Calculated properties

- orthorhombic zirconium disilicide (Cmcm), 0.2 at% Si above stoichiometry: PBEsol + dilute-defect thermodynamics (remark: the same calculation in r2SCAN missed its lab check on diffusion in compounds; a lower path may exist) effective activation energy of Zr vacancy diffusion along the c axis at 300 °C (formation + migration) 5.36 eV, total effective activation energy along c for diffusion by vacancy pairs (divacancies) at 300 °C, formation plus migration 4.31 eV, apparent activation energy for diffusion parallel to c by the Zr interstitial mechanism at 300 °C, formation and migration energies combined 7.97 eV
- thermal ALD of ruthenium on (10-15)-oriented ruthenium by sequential exposure to Ru(acac)2(CO)<sub>2</sub> and Si<sub>2</sub>H<sub>6</sub>, doses: 10 Pa for 2 s then 100 Pa for 10 s, with 5 s purges, acac: acetylacetonate: a mean-field microkinetic model on rev-vdW-DF2 (worse than guessing on published processes) (remark: this model missed its lab check; every site acts as a step edge in the model; the precursor already loosens a ligand as it lands; the model has no sink for the precursor's carbon, so any that stays limits growth; saturation is unsure, as dense layers rebuild the surface; no growth of Ru, with solid Ru2Si3 favoured; that may be false, as this functional puts deposition too far uphill) net per-cycle Ru growth at 100 °C 0.00 atoms/nm², net per-cycle Ru growth at 200 °C 0.00 atoms/nm², net per-cycle Ru growth at 300 °C 0.00 atoms/nm², net per-cycle Ru growth at 400 °C 0.00 atoms/nm²
- diamond cubic silicon, substitutional C paired with interstitial F, charge +1, C1 but nearly Cs symmetry, atom: the defect's F, with 2 Si as neighbours: r2SCAN meta-GGA largest wavenumber from the one-atom partial Hessian (rest of the lattice frozen) 524 cm-1, Einstein-oscillator wavenumber ν̃_E for one atom vibrating along its second-stiffest axis in an otherwise rigid lattice 182 cm-1, Einstein wavenumber along the softest principal axis (all other atoms fixed) 143 cm-1
- amorphous form of InGaZnO<sub>4</sub>, Ga atom (bonded to 4 O; 3.79 Å from the defect) at an O vacancy holding two H (charge 0; as two H on metals; the missing O was bonded to 1 In, 1 Ga and 1 Zn; nearest metals Ga at 1.9 Å, Zn at 2.3 Å, In at 2.5 Å, Ga at 2.8 Å and Ga at 3.1 Å): r2SCAN meta-GGA (remark: such values missed their lab check; a learned potential made the glass; includes a lasting rearrangement of the glass) ⁷¹Ga QCC (C_Q) 30.8 MHz, quadrupole asymmetry parameter η 0.28
- rutile-phase TiO<sub>2</sub> containing 1 Al and 1 Ta in place of Ti atoms per 8 formula units, epitaxial (110) film at a biaxial strain of 0%, most stable of the arrangements tested, Cm phase, in the ideal rutile frame with a ≤ b: GGA-PBEsol (remark: not checked against measurements; for one orientation of the dopants; undoped rutile TiO2 comes out much too soft; includes local shifts around the defects) mean polar displacement Δ_Ti along a 0.024 Å, b component of the average Ti polar displacement 0.024 Å, average polar displacement of Ti along c 0.036 Å
- gaseous HfI3, name: hafnium triiodide: binary-encounter-Bethe (BEB) theory on Hartree-Fock orbitals with an ωB97M-V threshold (remark: not checked against measurements; Hartree-Fock's electronic state may differ from DFT's) rate coefficient for ionization by electron impact (Maxwell–Boltzmann distribution, k_BT_e = 2 eV) 1.1e-15 m³/s, rate coefficient for ionization by electron impact (Maxwell–Boltzmann distribution, k_BT_e = 3 eV) 7.5e-15 m³/s, rate coefficient for ionization by electron impact (Maxwell–Boltzmann distribution, k_BT_e = 5 eV) 4.1e-14 m³/s, rate coefficient for ionization by electron impact (Maxwell–Boltzmann distribution, k_BT_e = 10 eV) 1.8e-13 m³/s
- α-quartz silicon dioxide (P3<sub>2</sub>21), interstitial Cu, total magnetic moment 1 μB for q = 0 and 0 μB for q = -1, metastable configuration at q = -1: DD-r²SCAN (remark: one charge is never the lowest (negative U)) trap level E<sub>t</sub> − E<sub>v</sub> (−/0) 7.77 eV, trap depth E<sub>c</sub> − E<sub>t</sub> (−/0) 2.81 eV
- GaAs (space group F-43m) doped with 6.9×10²⁰ cm⁻³ Sn occupying 3.12% of the Ga sublattice, periodic neutral impurities, r2SCAN lattice of the undoped host, spin-orbit coupling neglected: HSE06 on r²SCAN geometries (remark: not checked against measurements; the sampled k-points may miss some valleys) E<sub>F</sub> − E<sub>C</sub> (undoped host with the same number of electrons in jellium) 0.732 eV
- amorphous HfO2 with 6.7 OH per nm², reaction MeSH → SMe* + H* (by S-H scission; MeSH = methanethiol), 1.19 nm² cell: r²SCAN+rVV10 (remark: not checked against measurements; one patch of a glass that a learned potential made; other bonds change too) energy of the adsorbed products relative to the separated reactants, with surface annealing -0.75 eV
- Al(NMe2)3 adsorbed on amorphous Al2O3 with 7.2 OH per nm², associative (non-dissociative) adsorption at 0.90 nm⁻²: r²SCAN+rVV10 (remark: one small patch, and a learned potential made the glass; the surface is metastable, as it has a lower form; at best metastable, as a reacted form is lower in r2SCAN+rVV10; a bond of the surface opens) adsorption-induced deformation energy of the surface 1.60 eV, deformation energy of the adsorbate 1.91 eV, adsorbate-surface interaction energy relative to the deformed fragments -5.92 eV, nonlocal vdW term of the adsorption energy -0.61 eV
- L21 Au<sub>2</sub>ScAl: r2SCAN meta-GGA (remark: not checked against measurements; the lattice has imaginary phonons at 295 K in one or more functionals) combined area of the spin-up and spin-down Fermi surfaces 29.5 Å⁻², average carrier speed at the Fermi level 8.29 ×10⁵ m/s, DOS at E<sub>F</sub> 0.457 states/(eV atom)
- gaseous Co(OAc)2⁺, triplet, cation of: bis(acetato)cobalt: r²SCAN-D4//ωB97X-D3(BJ) electronic energy of the quintet relative to the triplet 0.63 eV
- interstitial H in amorphous In-Ga-O with an In/Ga atomic ratio of 1/1, structure 6, 180 atoms per cell, E<sub>F</sub> = E<sub>C</sub>, μ = ½E(H<sub>2</sub>): r2SCAN meta-GGA (remark: a learned potential made the glass; not checked against measurements) formation energy E^f[X^q] of the lowest-energy site, q = +1 -1.16 eV, formation energy at the energetically preferred site for net charge -1, taking only the hydride form for the -1 state 1.11 eV
- an extra Al atom in hydrogenated amorphous silicon carbide (SiC:H) with 42% H, mean over cells' lowest sites: HSE06 on r²SCAN geometries (remark: not checked against measurements; the glass is a bond-switching model; a charge between them is left out, as it didn't stay on the guest; inside a band) trap level E<sub>t</sub> − E<sub>v</sub> (+/3+) -0.05 eV
- 3C-SiC:N (F-43m, 0.926% of C sites, [N] = 4.5×10²⁰ cm⁻³), periodic neutral impurities, r2SCAN lattice of the undoped host, spin-orbit coupling neglected: TASK on r²SCAN geometries (remark: not checked against measurements) number of conduction-band electrons per donor 1
- the reaction MoOCl* → MoCl* + O* on Mo(321): r²SCAN+rVV10//rev-vdW-DF2 (remark: this method puts whole depositions too far uphill) ΔE<sub>rxn</sub> (species adsorbed separately) -0.25 eV
- porous organosilicate glass (SiCOH) with two methyl groups to three Si (modelled as Si27C18O45H54), reaction Si-CH3 + NH3 → Si-NH2 + CH4 of one molecule with one Si-CH3 bond, lowest found in a search over such bonds: r²SCAN+rVV10 (remark: this method missed its lab check on reaction energies; the glass is a bond-switching model) reaction energy E<sub>rxn</sub> (w.r.t. the isolated molecule and bare glass, by-product outgassed, negative if downhill) -0.78 eV
- amorphous 2:2:1 indium-gallium-zinc oxide, Ga atom (bonded to 4 O; 2.91 Å from the defect) at interstitial H (charge -1; as a hydroxyl; nearest metals Ga at 2.4 Å, Zn at 2.6 Å, Zn at 2.6 Å, In at 2.8 Å and Ga at 2.9 Å): r2SCAN meta-GGA (remark: not checked against measurements; a learned potential made the glass; it may ionize in a larger cell; metals trap two of the electrons, and in HSE06 such forms are almost never as stable as charge +1; without the cell's charged background, about 0.2 eV higher per unit of positive charge; with the core hole its sign may differ) ΔE<sub>B</sub>(Ga 1s, initial state) with respect to the pristine-film Ga average 0.00 eV, initial-state gallium 1s core-electron binding energy minus that of the same atom without the defect -0.04 eV
- wurtzite-structure ZnO with 8.33% of its cation sites occupied by Be, (0001) layer biaxially strained by +1%, one Zn<sub>44</sub>Be<sub>4</sub>O<sub>48</sub> quasirandom cell, no configurational averaging: GGA-PBEsol (remark: the same calculation in HSE06 missed its lab check) theoretical band gap (counting any defect levels) 1.0 eV
- bare β-Si3N4(0001), C atom (in C3H8N; bonded to 3 H and N) of the adsorbed product of the step Hf(NEtMe)4 → Hf(NEtMe)3* + NEtMe*, coverage 0.67 per nm²: PBEsol ΔSCF on r²SCAN+rVV10 geometries (remark: not checked against measurements; the surface is metastable, as it has a lower form; the product may have lower forms) C 1s core-level shift relative to C bonded to 3 H and one N in gas-phase Hf(NEtMe)4 -0.29 eV
- bare MgO(100), etch step *OH + *OH → *O + H2O(g) (H2O forming from OH and a neighbouring OH; once the site has reacted with 2 HCl), 1.41 nm² cell: HSE06-D3(BJ)//r²SCAN+rVV10 (remark: not checked against measurements; includes a rearrangement after desorption) energy required to desorb the volatile reaction product -0.17 eV
- aqueous cleavage of the Si-N bond of Si(NH2)-NH at a corner of the cage Si4(NH)6, whose other corners bear H (a cluster model of silicon nitride) by acid hydrolysis with H3O⁺, plus 3 explicit H2O, etchant conc. 1 M, proceeding associatively: ωB97M-V/SMD//B3LYP-D4 (remark: this method missed its lab check; the change with temperature is unreliable; ωB97M-V's Si-N barriers are far below those from measured etch rates) Gibbs energy of activation at 80 °C taken as the largest increase from the reactants or any preceding minimum 13.0 kJ mol⁻¹, log10 of the reaction rate per bond in 1/s from the Eyring equation at 80 °C with 1 M etchant 10.9, Gibbs energy of activation at 160 °C taken as the largest increase from the reactants or any preceding minimum 21.2 kJ mol⁻¹, log10 of the reaction rate per bond in 1/s from the Eyring equation at 160 °C with 1 M etchant 10.4
- the aqueous equilibrium [Si(OH)4] + C4H6O5 ⇌ [Si(C4H4O5)(OH)2(H2O)] + H2O, ligand, in any protonation state: L-malate: PBE0-D3(BJ)/SMD//B3LYP-D4 with no outer waters (remark: not checked against measurements, and ωB97M-V/SMD's mean absolute error on binding constants is 8.1 log units) log K at 25 °C -4.7
- cubic scandium trialuminide (Pm-3m), freestanding 1.02-nm-thick (100)-oriented thin film, 5-atomic-layer slab, Al termination on both surfaces, ordered Cl overlayer adsorbed on the upper one at a coverage of 6 atoms/nm²: r2SCAN meta-GGA adsorption height of Cl relative to the highest film atom 1.91 Å, shortest Cl(ads)–Al interatomic distance 2.39 Å
- O vacancy holding one H in amorphous In-Zn oxide (In:Zn = 1:2), Fermi level at the conduction-band minimum, relative to ½O<sub>2</sub> and ½H<sub>2</sub>: DD-PBE0 (remark: a learned potential made the glass; not checked against measurements) formation energy standard deviation among defect sites, charge +1 0.27 eV
- aqueous cleavage of the Si-Si bond of SiH-Si under the dimer of a nine-atom cage cut from Si(100) and capped with H (a cluster model of silicon) by F⁻, explicit solvation by 3 extra waters, 1 molar etchant, direct channel, not via an adduct: ωB97M-V/SMD//B3LYP-D4 (remark: this method missed its lab check) reactant complex (RC) electronic energy relative to infinitely separated reactants -24.1 kJ mol⁻¹, electronic energy of the first transition state relative to the separated reactants (Si-F forms and Si-Si breaks) 39.7 kJ/mol, ΔE<sub>el</sub>(INT, bond cleaved, new group on the central atom) vs. separated reactants 20.7 kJ mol⁻¹, TS2 electronic energy (H transfer, vs. free reactants) 75.6 kJ mol⁻¹, electronic energy change from the isolated reactants to the product complex -85.4 kJ mol⁻¹
- single Bi atom on freestanding monolayer 1H-WSe<sub>2</sub> with an O_Se substitutional defect in the upper face, at its adsorption site for approach from above, sheet supercell of 81 atoms: HSE06+rVV10 on r²SCAN+rVV10 geometries absolute HOMO level on the vacuum scale, atom side -5.41 eV, lowest unoccupied level relative to vacuum on the atom side -3.58 eV
- Rh/W(110), single adatom at a close-packed step: GGA-PBEsol adsorption energy difference between the foot of the step and the terrace (step minus terrace, negative if the step is favored) -0.188 eV
- freestanding ZrO<sub>2</sub> membrane with (101) faces and 8 cation layers, derived from the polar oIII polymorph (Pca2_1), polar c axis, 37 Å² surface cell with 3 H<sub>2</sub>O adsorbed per face and 1 H⁺ moved from the P+ face to the P− face: one-shot HSE06 on r²SCAN+rVV10 orbitals and geometries (remark: not checked against measurements; sensitive to the arrangement of H) shift in bulk-based ionization potential from the bare-slab value (averaged over both surfaces) -1.19 eV
- NO/NiSi(010) adsorption system, bare substrate, Pnma axes with b < a and b < c, associative (non-dissociative) adsorption at 0.89 nm⁻²: rev-vdW-DF2 (remark: not checked against measurements; the thin slab distorts; the surface is metastable, as it has a lower form; at best metastable, as a reacted form is lower in r2SCAN+rVV10) adsorption energy E<sub>ads</sub> (negative = exothermic) -2.58 eV
- atomic H on H-precovered Rh(111) (10.2 H/nm²), A = 1.57 nm²: RPBE//rev-vdW-DF2 (remark: the same calculation in rev-vdW-DF2 missed its lab check on clean surfaces; the clean surface's cell may differ in width) change in adsorption energy relative to the clean surface (positive = weaker binding) 0.05 eV
- amorphous oxide of Ga and Zn in the atomic ratio 5:1, Ga atom (bonded to 4 O at 1.85 to 1.89 Å), quenched, defect-free, sample ID 1: LAK on r²SCAN geometries (remark: such values missed their lab check; a learned potential made the glass) ⁷¹Ga QCC (C_Q) -14.0 MHz